DFT results

At the r²SCAN+rVV10 level, CdHg4S3Te2 [R3m] shows a volume of 29.0 Å³ per atom.
According to GGA-PBEsol, SnGe$_{4}$SSe$_{4}$ [R3m] has a lowest optical phonon at the zone centre (negative if imaginary) of 45.65 cm⁻¹.
According to r²SCAN, KHgBiF$_{6}$ [P$\bar{6}$] has a mean electronic relative permittivity of 3.089, a long-wavelength refractive index (mean over directions) of 1.758 and a birefringence (extraordinary less ordinary index) of 0.073.
According to HSE06, Cu2MgSnSSe3 [Cm] has a calculated band gap of 1.14 eV.